Computed values

trigonal As2 O6 Pb1 (space group P-31m)
functional: DFT (r2SCAN)
elongation of the equilibrium crystal shape: 1
flatness of the equilibrium crystal shape: 1.37
area fraction of the dominant facet family in the Wulff shape: 55 %
mean surface energy of the equilibrium morphology: 0.56 J/m²
energy of formation of a 5 nm nanocrystal: -1.335 eV atom⁻¹
Wulff shape sphericity Ψ: 0.92

orthorhombic In2 Sc1 (space group Cmmm)
functional: r²SCAN+rVV10
elongation of the equilibrium crystal shape: 1.04
flatness of the equilibrium crystal shape: 1.05
mean surface energy of the equilibrium morphology: 1.102 J/m²
energy of formation of a 5 nm nanocrystal: -0.288 eV atom⁻¹
Wulff shape sphericity Ψ: 0.93

rhombohedral S2 Sc4 Se1 (space group R-3m)
functional: DFT (r2SCAN)
elongation of the equilibrium crystal shape: 1.13
flatness of the equilibrium crystal shape: 1
area fraction of the dominant facet family in the Wulff shape: 97 %
mean surface energy of the equilibrium morphology: 0.722 J/m²
energy of formation of a 5 nm nanocrystal: -1.594 eV atom⁻¹
Wulff shape sphericity Ψ: 0.81

SrPtIn6 (space group P4/mmm)
functional: r²SCAN+rVV10
elongation of the equilibrium crystal shape: 1
flatness of the equilibrium crystal shape: 1.17
area fraction of the dominant facet family in the Wulff shape: 38 %
mean surface energy of the equilibrium morphology: 0.819 J/m²
energy of formation of a 5 nm nanocrystal: -0.306 eV atom⁻¹
Wulff shape sphericity Ψ: 0.95